At the PBE0-D3(BJ) level, the gas-phase reaction Si(tBu)(OMe)3 → SiH(OMe)3 + Me2C=CH2 (remark: not checked against measurements) shows an enthalpy of activation at 298 K (one step) of 328.3 kJ mol⁻¹ and a single-step entropy of activation, ΔS‡, at 298 K and 1 bar of -19 J/(mol K).
According to PW6B95-D3(BJ)//ωB97X-D3(BJ), the gas-phase reaction HfI4 + cyclo[OSiH2OSiH2OSiH2] → Hf(OSiH2OSiH2OSiH2I)I3 (second reactant: a molecular model of a siloxane ring of three Si; surface modeled: silica) (remark: not checked against measurements) has a singlet TS enthalpy relative to isolated reactants (T = 298 K) of 45.7 kJ mol⁻¹.
At the r²SCAN-D4//PBE0-D3(BJ) level, the gas-phase reaction Ga(OtBu)3 + NH3 → Ga(NH2)(OtBu)2 + tBuOH (remark: not checked against measurements; the saddle lies below the separated products; the reactants first form a complex; the barrier from the reactants' complex may be much higher) shows a single-step enthalpy barrier at 298 K from separated reactants of -31.0 kJ mol⁻¹.
At the CCSD(T)//PBE0-D3(BJ) level, the gas-phase reaction TiMe4 + HF → TiMe3F + CH4 (remark: not checked against measurements; the reactants first form a complex; the barrier from the reactants' complex may be much higher) shows a single-step enthalpy barrier at 298 K from separated reactants of -7.1 kJ mol⁻¹.
According to ωB97M-V//PBE0-D3(BJ), the gas-phase reaction BH2N(C(CH3)(NCH3))(CH3) → CH3NC(CH3)NCH2 + BH3 (remark: this method missed its lab check on main-group barriers; the saddle lies below the separated products) has an activation enthalpy at 298 K (one step) of 144.1 kJ mol⁻¹.
According to ωB97M-V//ωB97X-D3(BJ), the gas-phase H-atom attack on Ni(dmap)2 that leaves Ni(CH₃N(CH₃)CH₂C(CH₃)O)(dmap) and releases H₂ (dmap: 1-dimethylamino-2-propoxide) (remark: this method missed its lab check on activation energies) has an enthalpy of the doublet transition state relative to the separated reactants at 298 K of 2.5 kJ mol⁻¹.
At the PBE0-D3(BJ)//ωB97X-D3(BJ) level, the gas-phase addition of SiH₄ to MoO₂I₂ to form MoH(O)(SiH₃O)I₂ (remark: not checked against measurements) shows a singlet TS enthalpy relative to isolated reactants (T = 298 K) of 71.5 kJ mol⁻¹.
At the ωB97M(2)//PBE0-D3(BJ) level, the gas-phase reaction TiCl3(OiPr) → TiHCl3 + Me2CO (remark: not checked against measurements; the saddle lies below the separated products; a structure keeps a stray imaginary mode) shows an enthalpy of activation at 298 K (one step) of 212.1 kJ mol⁻¹.
At the PW6B95-D3(BJ)//ωB97X-D3(BJ) level, the gas-phase abstraction Ru(CH2CHCHCH2)(PhEt) + OH → Ru(cyclo[C(CHCH3)CHCHCHCHCH])(CH2CHCHCH2) + H2O (PhEt: ethylbenzene) (remark: the same calculation in ωB97M-V missed its lab check on activation energies) shows an enthalpy of the doublet transition state relative to the separated reactants at 298 K of -58.2 kJ mol⁻¹.
At the ωB97M(2)//PBE0-D3(BJ) level, the gas-phase reaction cyclo[C(CH3)(SiCl3)CHCHCHCH] → cyclo[C(CH2)CHCHCHCH] + SiHCl3 (remark: the same calculation in ωB97M-V missed its lab check on main-group barriers) shows an activation enthalpy at 298 K (one step) of 346.2 kJ mol⁻¹.
At the ωB97M-V//ωB97X-D3(BJ) level, the gas-phase reaction WO₂Cl₂ + HCOOH → WO₂(HCOO)Cl + HCl (remark: this method missed its lab check on activation energies; a lower saddle may exist) shows a singlet TS enthalpy relative to isolated reactants (T = 298 K) of 25.6 kJ mol⁻¹.
According to PW6B95-D3(BJ)//ωB97X-D3(BJ) (ωB97X-V for some structures), the gas-phase reaction Ru(C6H6) + Si(OH)(NH2)3 → RuH(OSi(NH2)3)(C6H6) (second reactant: a molecular model of a silanol on nitride; surface modeled: silicon nitride) (remark: not checked against measurements; another of the model's groups binds in the highest saddle, which may lie too low) has a singlet TS enthalpy relative to isolated reactants (T = 298 K) of -72.1 kJ mol⁻¹.
According to PW6B95-D3(BJ)//ωB97X-D3(BJ), the gas-phase reaction MoOF4 + SiF(OH)(OSiH3)2 → Mo(OSiF(OSiH3)2)(OH)F4 (second reactant: a molecular model of a silanol beside a fluoride; surface modeled: silica) (remark: not checked against measurements) has a singlet TS enthalpy relative to isolated reactants (T = 298 K) of 79.4 kJ mol⁻¹.
According to r²SCAN-D4//ωB97X-D3(BJ), the gas-phase reaction TiBr₄ + H₂O₂ → Ti(OOH)Br₃ + HBr (remark: the same calculation in ωB97M-V missed its lab check on activation energies) has a singlet TS enthalpy relative to isolated reactants (T = 298 K) of -2.9 kJ mol⁻¹.
At the ωB97M(2)//PBE0-D3(BJ) level, the gas-phase reaction SiCl3CH3 → SiCl2CH2 + HCl (remark: the same calculation in ωB97M-V missed its lab check on main-group barriers) shows an activation enthalpy at 298 K (one step) of 347.3 kJ mol⁻¹.
According to PW6B95-D3(BJ)//ωB97X-D3(BJ), the gas-phase reaction SiCl3(CH2CH2CH3) + cyclo[NHSiH2NHSiH2] → SiCl2(CH2CH2CH3)(cyclo[NSiH2NHSiH2]) + HCl (second reactant: a molecular model of a silazane ring of two Si; surface modeled: silicon nitride) (remark: not checked against measurements; a structure keeps a stray imaginary mode; part of the path wasn't followed, so the barrier may be higher) has a singlet TS enthalpy relative to isolated reactants (T = 298 K) of 43.4 kJ mol⁻¹.